First-principles data

We ran PBEsol on a substitutional Ti impurity at the Zr site (12-fold site) in Zr₃Ni₄Si₄ (#71) (substitution level 1/9) and found that its substitution energy is 0.43 eV. We ran N12 on CsRbPdH₂ (#63) and found that its hole effective mass (harmonic mean over directions) is 2.989 m0, its highest Γ-point phonon frequency of the simulation cell is 1641 cm-1 and its formation energy referenced to the I4/mmm phases of Cs₂PdH₂ and Rb₂PdH₂ is 5.073 meV per atom.